Simulation summary

C2SiW (P3m1, trigonal) by DFT (r2SCAN) => a 3.094 Å, unit-cell edge length c 16.69 Å
Mg2Zn, (001) film, film thickness ca. 10 Å, {0001} surface in the underlying hexagonal setting, In substitution at the outermost Mg positions by DFT (PBE) => theoretical band gap Eg 0.00 eV
Al2InN3 (Cmc21, orthorhombic), C replacing N (3-fold site), 1 out of 18 by PBE0+D3(BJ)-ATM => theoretical energy of the lowest unoccupied state relative to the highest occupied state 1.629 eV, total magnetic moment per cell 1 μ_B, maximum local spin moment 0.376 μ_B
BaMn2Sb2 (I4/mmm, tetragonal), K replacing Ba, 1 out of 5 by DFT (PBE) (remark: doubtful) => total magnetic moment per cell 0.001 μ_B, maximum local spin moment 3.590 μ_B